First-principles data

| formula | space group | case | method | mean distance from Bi to its 7 nearest neighbours [Å] | mean distance from Sb to its 7 nearest neighbours [Å] |
|---|---|---|---|---|---|
| BiSbNb2O8 | Cm | 1 + 1 superlattice | DFT-r2SCAN | 2.479 | 2.414 |